Relaxed structures from a DFT study of the reaction AlH(CH3)2* → Al(CH3)2* + H* on Al-terminated γ-TiAl(110) precovered with 3.7 CH3CH(CH3)O per nm²

They can include metastable forms and reference structures, such as a clean host or a free molecule. Learned potentials proposed many of the starting structures, and made any amorphous part.

A slab (Al48C15H35O5Ti36), relaxed in rev-vdW-DF2 with the first 48 atoms held:
139
Lattice="12.1905 0 0 -4.0635 11.2331 0 0 0 27.5" pbc="T T F"
Al 0 1.404 6
Al 4.064 1.404 6
Al 8.127 1.404 6
Al 0 4.212 6
Al 4.064 4.212 6
Al 8.127 4.212 6
Al 0 7.021 6
Al 4.064 7.021 6
Al 8.127 7.021 6
Al 0 9.829 6
Al 4.064 9.829 6
Al 8.127 9.829 6
Ti 2.032 0 7.404
Ti 6.095 0 7.404
Ti 10.159 0 7.404
Ti 2.032 2.808 7.404
Ti 6.095 2.808 7.404
Ti 10.159 2.808 7.404
Ti -2.032 5.617 7.404
Ti 2.032 5.617 7.404
Ti 6.095 5.617 7.404
Ti -2.032 8.425 7.404
Ti 2.032 8.425 7.404
Ti 6.095 8.425 7.404
Al 0 1.404 8.808
Al 4.064 1.404 8.808
Al 8.127 1.404 8.808
Al 0 4.212 8.808
Al 4.064 4.212 8.808
Al 8.127 4.212 8.808
Al 0 7.021 8.808
Al 4.064 7.021 8.808
Al 8.127 7.021 8.808
Al 0 9.829 8.808
Al 4.064 9.829 8.808
Al 8.127 9.829 8.808
Ti 2.032 0 10.212
Ti 6.095 0 10.212
Ti 10.159 0 10.212
Ti 2.032 2.808 10.212
Ti 6.095 2.808 10.212
Ti 10.159 2.808 10.212
Ti -2.032 5.617 10.212
Ti 2.032 5.617 10.212
Ti 6.095 5.617 10.212
Ti -2.032 8.425 10.212
Ti 2.032 8.425 10.212
Ti 6.095 8.425 10.212
Al 0.003 1.407 11.639
Al 4.053 1.4 11.63
Al 8.136 1.409 11.626
Al -0.001 4.22 11.619
Al 4.058 4.222 11.613
Al 8.134 4.214 11.626
Al -0.005 7.015 11.607
Al 4.06 7.017 11.611
Al 8.13 7.021 11.619
Al 0.003 9.825 11.616
Al 4.063 9.824 11.623
Al 8.122 9.822 11.628
Ti 2.002 5.627 12.947
Ti 6.054 2.805 12.961
Ti 10.2 2.826 12.996
Ti 6.158 5.63 12.978
Ti 10.102 5.626 13.03
Ti -2.003 8.411 12.957
Ti 2.051 8.401 13.025
Ti 6.045 8.41 12.982
Ti -2.051 11.231 13.043
Ti 2.04 11.229 13.012
Ti 6.111 11.228 13.035
Ti 2.054 2.822 13.061
Al 4.095 1.409 14.348
Al 4.061 9.814 14.343
Al -0.026 1.417 14.373
Al 8.109 1.353 14.377
Al 0.063 4.2 14.415
Al 4.128 4.187 14.408
Al 8.1 4.208 14.448
Al 4.06 7.017 14.441
Al 8.192 9.84 14.43
Al -0.039 9.889 14.372
Al 8.141 7.026 14.463
Al -0.032 7.029 14.71
O 8.091 2.701 15.701
O 4.032 5.564 15.726
O 7.942 8.477 15.766
O 0.088 8.632 15.786
O -0.096 5.495 15.871
H 5.947 8.658 16.306
H 10.394 4.512 16.472
H 2.247 4.965 16.586
C 6.928 8.572 16.817
H 1.196 10.932 16.849
C 3.212 5.382 16.923
H 2.468 7.403 16.864
H 8.535 0.392 17.044
C -0.957 5.038 16.965
H 6.709 6.428 17.023
H 2.307 9.559 17.02
H 7.143 10.725 17.006
C 8.542 2.569 17.077
H 9.648 2.619 17.063
H -2.027 6.911 17.11
H -1.283 10.618 17.115
H 0.237 3.234 17.239
C 0.195 9.035 17.191
H 4.094 3.439 17.329
H 8.223 4.685 17.431
H -1.97 9.008 17.407
C 1.365 9.986 17.39
H 7.019 1.135 17.631
C 8.116 1.221 17.636
C 2.971 6.729 17.573
C 6.946 7.304 17.649
C -1.119 9.661 17.637
C 7.167 9.825 17.643
C -0.18 4.061 17.836
C 3.908 4.394 17.846
C -1.519 6.19 17.767
H 0.39 8.112 17.755
H 6.867 3.637 17.913
C 7.964 3.717 17.884
H 3.922 7.192 17.883
H 7.931 7.159 18.118
H 4.871 4.802 18.189
H 8.139 9.784 18.156
H 0.648 4.574 18.349
H -0.73 6.701 18.336
H 6.191 7.365 18.449
H 6.375 9.928 18.401
H 9.937 5.808 18.492
H 2.332 6.62 18.464
H 1.474 10.214 18.463
H -0.844 3.629 18.602
H 8.474 1.114 18.673
H 3.28 4.188 18.727
H -1.098 9.857 18.721
H 8.347 3.702 18.917
